Calculated properties

RPBE gives TaTi2KO6 [P4mm, no. 99] (remark: not the ground state) a total magnetic moment per atom of 0.16 μB/atom.
TPSS gives rock-salt europium(II) sulfide (ε_[111] = +0.8%, uniaxial) a total magnetic moment per atom of 3.47 μB/atom. Experimentally, unstrained EuS (rock-salt, Fm-3m) has a saturation moment per atom of 3.44 μB.
optB88-vdW predicts that K2CuF4 [C2/m] (on the lattice of K2AgF4) has a total magnetic moment per atom of 0.14 μB/atom.
GGA-PBEsol gives VP2O7 [P2_1/c, no. 14] (-2.4% biaxial strain in (001), no Poisson relaxation) a total magnetic moment per atom of 0.10 μB/atom.
r²SCAN predicts that V2BiYO8 [I-4m2, no. 119] has a total magnetic moment per atom of 0.00 μB/atom.
GGA-PBE gives Cr2GaCuSe6 [R3, no. 146] (ε_[0001] = +0.5%, uniaxial) a total magnetic moment per atom of 0.44 μB/atom.
PBE+D3(BJ) predicts that TaVSe4 [P-6m2, no. 187] (ε_biax = +0.8% in the (0001) plane) has a total magnetic moment per atom of 0.15 μB/atom.
PW91 gives cubic lanthanum ferrite [Pm-3m, no. 221] (under 2.5 GPa) (remark: doubtful) a total magnetic moment per atom of 0.59 μB/atom. Experiment gives LaFeO3 (orthorhombic perovskite, Pnma) at ambient pressure a saturation moment per atom of 0.0088 μB (single crystal, in a saturating field, weak ferromagnetic moment of canted antiferromagnet).
GGA-PBEsol predicts that iron [P4_132, no. 213] has a total magnetic moment per atom of 1.62 μB/atom. As measured, Fe (Im-3m) has a saturation moment per atom of 2.216 μB (near 0 K).
GGA-PBE predicts that Ga4NiLi [I4/mcm, no. 140] has a total magnetic moment per atom of 0.00 μB/atom.
GGA-PBEsol gives CuCo7 [C2/m, no. 12] (ε_[001] = +1%, uniaxial) a total magnetic moment per atom of 1.42 μB/atom.
GGA-PBEsol predicts that MnCs2Se2 [Ibam, no. 72] (keeping the Cs2MnTe2 lattice) has a total magnetic moment per atom of 1.00 μB/atom.
GGA-PBEsol predicts that half-Heusler AuMnSb (remark: not the ground state) has a total magnetic moment per atom of 1.52 μB/atom.
GGA-PBEsol predicts that NbFePb2O6 [P4/mmm, no. 123] has a total magnetic moment per atom of 0.33 μB/atom.
GGA-PBE predicts that CoMnY2O6 [P-6m2, no. 187] (remark: not the ground state) has a total magnetic moment per atom of 0.56 μB/atom.
GGA-PBE gives chromium(III) fluoride [R-3c, no. 167] (+3.6% biaxial strain in (0001), no Poisson relaxation) a total magnetic moment per atom of 0.75 μB/atom.